Simulation summary

| Crystal | Functional | Remark | Optical dielectric constant | Static dielectric constant ε_0 |
|---|---|---|---|---|
| amorphous Ta80Al12Nb8 oxide | r2SCAN+rVV10 | a learned potential made the glass | 4.14 | 17.9 |
| amorphous Hf65Mg27Sr8 oxynitride with 6% N | r2SCAN+rVV10 | a learned potential made the glass | 4.03 | 17.4 |